{"compound": "ZnInGaO₄", "space_group": "R3m, No. 160", "system": "sulfur substitutional on oxygen, ordered structure, O site coordinated by 1 Ga and 3 Zn, neutral charge state", "method": "HSE06", "remark": "its small supercell probably lowers the symmetry", "nearest-neighbor S–Zn distance (3 Zn atoms) [angstrom]": 2.23, "longitudinal force constant Φ_L(S–Zn) for the 3 Zn atoms nearest to S [eV/Å²]": 7.5, "nearest-neighbor S–Ga distance [angstrom]": 2.28, "S–Ga stretching force constant for the nearest Ga atom [eV/Å²]": 7.1}